First-principles data

Formula, Space group, Case, Method, Result
KNa2P, -, "(110) film, about 8 Å thick (on the ordered crystal's own axes)", DFT-PBEsol, a 5.061 angstrom; b 7.157 angstrom; average nearest-neighbor distance 2.973 angstrom; thickness t measured between outermost atomic centres 5.507 angstrom
Sc4RuCu2Ga, #166, "substitutional germanium impurity at the gallium site, 1 out of 4", DFT-r2SCAN, "a 4.593 angstrom; c lattice constant 22.64 angstrom; doped-site bond distance d_avg, averaged over the 14 nearest neighbours 3.045 angstrom; change in cell volume per atom -0.061 %"